DFT results

r2SCAN+rVV10 predicts that a (2-12)-oriented surface of Cd3Zn2TeSe4 [P1] has a surface energy of 0.47 J/m².